HISS + transition-state theory with a kT/h prefactor predicts that a normal Hf-O bond at the orthorhombic Hf₀.₅Zr₀.₅O₂(100)/amorphous SiO₂ interface (0.2 Å into the orthorhombic Hf0.5Zr0.5O2 from interface 1, total charge 0, reaction: among the atoms of Hf-O + HF, a step that breaks Zr-O, Hf-O, Hf-O, Hf-O, Si-O and F-H and forms Zr-O, Hf-O, Hf-O, Si-F and O-H) (remark: one path at one site in one model; a more direct path may be much lower; an end point may not be fully relaxed; not checked against measurements) has a common logarithm of the forward rate coefficient in s⁻¹, with zero-point correction, at 125 °C of -6.5 and a common logarithm of the forward rate coefficient in s⁻¹, with zero-point correction, at 400 °C of 1.6. HISS + transition-state theory with a kT/h prefactor gives a Si dangling bond (backed by two Si and one Ge, a model of the Pb1 centre) near the interface of SiO₂/Si₀.₅Ge₀.₅(001) interface with the Si₀.₅Ge₀.₅ strained to Si (1.0 Å into the Si0.5Ge0.5 from interface 1, total charge -1, reaction: Si-H + H in a bond of the channel → bare Si + H2) (remark: one path at one site in one model; the bonds that change differ from those named; the same calculation in HSE06 missed its lab check) a common logarithm of the forward rate coefficient in s⁻¹, with zero-point correction, at 125 °C of -3.8 and a common logarithm of the forward rate coefficient in s⁻¹, with zero-point correction, at 400 °C of 3.3. RPBE + transition-state theory with a kT/h prefactor predicts that an N dangling bond (backed by two Si) near the interface of Si3N4 on GaN(1-100) (3.1 Å into the amorphous Si3N4 from interface 1, total charge 0, reaction: N• + H2 → N-H + H) (remark: one path at one site in one model; not checked against measurements) has a common logarithm of the forward rate coefficient in s⁻¹, with zero-point correction, at 125 °C of 9.9, a common logarithm of the forward rate coefficient in s⁻¹, with zero-point correction, at 400 °C of 11.4, a log10 k_−1 (k_−1 in s⁻¹, reverse step, ZPE-corrected) at 125 °C of 2.5 and a log10 k_−1 (k_−1 in s⁻¹, reverse step, ZPE-corrected) at 400 °C of 7.0. r²SCAN + transition-state theory with a kT/h prefactor gives the •Si≡Si3 defect near the SiO₂/Si(001) interface (0.7 Å into the Si from interface 2, total charge 0, reaction: Si-F + H2O → Si-OH + HF) (remark: one path at one site in one model; not checked against measurements) a common logarithm of the forward rate coefficient in s⁻¹, with zero-point correction, at 125 °C of -0.2, a common logarithm of the forward rate coefficient in s⁻¹, with zero-point correction, at 400 °C of 5.4, a log10 k_−1 (k_−1 in s⁻¹, reverse step, ZPE-corrected) at 125 °C of 2.6 and a log10 k_−1 (k_−1 in s⁻¹, reverse step, ZPE-corrected) at 400 °C of 7.1. HSE06 + transition-state theory with a kT/h prefactor gives oxygen vacancy near the Al₂SiO₅/GaN(0001) interface (3.0 Å into the amorphous Al2SiO5 from interface 1, the Ga face, (0001), of GaN against Al2SiO5, total charge +1, reaction: H in the O vacancy → the vacancy + H on a nearby anion) (remark: one path at one site in one model; not checked against measurements) a common logarithm of the forward rate coefficient in s⁻¹, with zero-point correction, at 125 °C of -11.3 and a common logarithm of the forward rate coefficient in s⁻¹, with zero-point correction, at 400 °C of -1.2. HSE06 + transition-state theory with a kT/h prefactor gives trivalent Si center back-bonded to two Si atoms and one O atom near the Si(001)/HfSiO₄ interface (0.6 Å into the Si from interface 2, the lower (001) face of Si against HfSiO4, total charge 0, reaction: Si-H → bare Si + H on a nearby anion) (remark: one path at one site in one model; this method missed its lab check) a common logarithm of the forward rate coefficient in s⁻¹, with zero-point correction, at 125 °C of -18.2, a common logarithm of the forward rate coefficient in s⁻¹, with zero-point correction, at 400 °C of -5.2, a log10 k_−1 (k_−1 in s⁻¹, reverse step, ZPE-corrected) at 125 °C of 6.3 and a log10 k_−1 (k_−1 in s⁻¹, reverse step, ZPE-corrected) at 400 °C of 9.2. r²SCAN + transition-state theory with a kT/h prefactor predicts that a regular Si-N bond close to the interface between nitrided SiO₂ and polar-face 4H-SiC (0.3 Å into the amorphous SiO2 from interface 1, the Si face, (0001), of 4H-SiC against nitrided SiO2, total charge 0, reaction: among the atoms of Si-N + HCl, a step that breaks Si-C and Cl-H and forms Si-Cl, Si-C and N-H) (remark: one path at one site in one model; a more direct path may be much lower; more than one step, with one saddle converged; the reactants have a lower arrangement; not checked against measurements) has a common logarithm of the forward rate coefficient in s⁻¹, with zero-point correction, at 125 °C of 9.1 and a common logarithm of the forward rate coefficient in s⁻¹, with zero-point correction, at 400 °C of 10.9. RPBE + transition-state theory with a kT/h prefactor gives an O vacancy in the near-interface region of amorphous SiO₂ on a single MoS₂ layer (2.5 Å into the amorphous SiO2 from interface 1, total charge 0, reaction: Si-Si + HCl → Si-Cl + H-Si) (remark: one path at one site in one model; not checked against measurements) a common logarithm of the forward rate coefficient in s⁻¹, with zero-point correction, at 125 °C of -0.1, a common logarithm of the forward rate coefficient in s⁻¹, with zero-point correction, at 400 °C of 5.4, a log10 k_−1 (k_−1 in s⁻¹, reverse step, ZPE-corrected) at 125 °C of -20.3 and a log10 k_−1 (k_−1 in s⁻¹, reverse step, ZPE-corrected) at 400 °C of -6.5. r²SCAN + transition-state theory with a kT/h prefactor gives an As DB (backed by 2 Ga) near the Al₂O₃/GaAs(001) interface (As-terminated GaAs) (0.7 Å into the GaAs from interface 1, the upper As-terminated (001) face of GaAs against Al2O3, total charge 0, reaction: As-H → H in one of that atom's back bonds) (remark: one path at one site in one model; the bonds that change differ from those named; not checked against measurements) a common logarithm of the forward rate coefficient in s⁻¹, with zero-point correction, at 125 °C of -8.3 and a common logarithm of the forward rate coefficient in s⁻¹, with zero-point correction, at 400 °C of 0.6. HSE06 + transition-state theory with a kT/h prefactor gives a regular Ga-O bond near the interface of Al2O3 on In0.5Ga0.5As(110) (0.0 Å into the amorphous Al2O3 from interface 1, the upper (110) face of In0.5Ga0.5As against Al2O3, total charge 0, reaction: Ga-O + H2 → Ga-H + H-O) (remark: one path at one site in one model; not checked against measurements) a common logarithm of the forward rate coefficient in s⁻¹, with zero-point correction, at 125 °C of 5.3, a common logarithm of the forward rate coefficient in s⁻¹, with zero-point correction, at 400 °C of 8.7, a log10 k_−1 (k_−1 in s⁻¹, reverse step, ZPE-corrected) at 125 °C of 10.0 and a log10 k_−1 (k_−1 in s⁻¹, reverse step, ZPE-corrected) at 400 °C of 11.4. HSE06 + transition-state theory with a kT/h prefactor predicts that a near-interface N dangling bond back-bonded to three Ga for SiO2 on polar GaN faces (0.9 Å into the GaN from interface 2, the N face, (000-1), of GaN against SiO2, total charge 0, reaction: N-H → bare N + H on a nearby anion) (remark: one path at one site in one model; not checked against measurements) has a common logarithm of the forward rate coefficient in s⁻¹, with zero-point correction, at 125 °C of 0.3 and a common logarithm of the forward rate coefficient in s⁻¹, with zero-point correction, at 400 °C of 5.7. RPBE + transition-state theory with a kT/h prefactor predicts that an In DB (neighbors: 2 P, 1 O) near the Al₂O₃/InP(001) interface (In-terminated InP) (0.5 Å into the InP from interface 1, the upper cation-terminated (001) face of InP against Al2O3, total charge 0, reaction: In-H → bare In + H in a nearby bond) (remark: one path at one site in one model; the bonds that change differ from those named; not checked against measurements) has a common logarithm of the forward rate coefficient in s⁻¹, with zero-point correction, at 125 °C of -2.6, a common logarithm of the forward rate coefficient in s⁻¹, with zero-point correction, at 400 °C of 4.0, a log10 k_−1 (k_−1 in s⁻¹, reverse step, ZPE-corrected) at 125 °C of 7.2 and a log10 k_−1 (k_−1 in s⁻¹, reverse step, ZPE-corrected) at 400 °C of 9.8.